CsLaTe2 (space group No. 166), (11-20) facet, 14.1 Å film
functional: HSE06
mean distance to the nearest neighbour: 3.314 Å
distance between the film's outermost nuclei: 12.45 Å
shortest distance between two atoms: 3.076 Å

MgHgZn2S4 (space group R3m)
functional: r2SCAN+SOC
calculated band gap: 1.4 eV

LaTaSi3, slab cut parallel to the (11-20) plane, about 9 Å thick (on the ordered crystal's own axes), with Sn for the outermost Si
functional: HISS
density of states within about 0.2 eV of the Fermi level: 0.419 states/eV per atom

RuFeP4 (space group No. 10)
functional: SCAN
calculated widest gap near the Fermi level: 0.546 eV
calculated gap between filled and empty levels: 0.546 eV

BaPt3 (space group No. 12), neutral platinum vacancy defect (site 3 of 3), 36-atom cell, Pt-rich
functional: MACE-MPA-0 (machine-learned potential)
defect formation energy: 1.5 eV

Ti4NbCN4 (space group No. 139), (1 1 0) facet, 8.5 Å film
functional: PBEsol
work function: 3.1 eV

KClF6 (space group R-3)
functional: TASK
calculated band gap: 3.8 eV

La5NiTe2 (space group Pbam), (100) surface, 4.0 Å film
functional: HISS
calculated band gap: 0.0 eV

Ta2VMo3 (space group No. 123), (1 1 0) facet, 8.9 Å film
functional: HISS+SOC
work function: 4.8 eV

Sr2Pt4Ga3Sn (space group No. 115), lead dopant on a tin site, 1 in 4
functional: PBEsol
substitution energy: 0.9 eV

Hf2TaMoGe2 (space group No. 26)
functional: LDA
density of states within about 0.4 eV of the Fermi level: 0.305 states/eV per atom

Hf2AlGe4 (space group P-4m2), W substituting for Hf, 1 in 8
functional: r²SCAN
substitution energy: 2.2 eV

CaGeP2O8 (space group No. 15), neutral interstitial phosphorus, 48-atom cell
functional: optB86b-vdW
net spin moment of the cell: 1 μB
largest spin moment on one atom: 0.385 μB

Mg3Cd3S5Te (space group No. 8), neutral sulfur vacancy defect (site 5 of 5), 36-atom cell, from the pure elements
functional: PET-OMat-S (machine-learned potential)
defect formation energy: 3.2 eV

Ba2MgP2 (space group No. 72), oxygen dopant on a phosphorus site, 1 in 12
functional: r²SCAN
lattice constant a: 6.959 Å
lattice constant b: 13.05 Å
lattice constant c: 6.453 Å
mean distance from the doped site to its 2 nearest neighbours: 2.034 Å
change in volume per atom: -2.623 %

Na3Sr2CaSb2Bi (space group No. 38), (0 1 0) facet, 13.9 Å film
functional: PBEsol
surface energy: 0.6 J/m²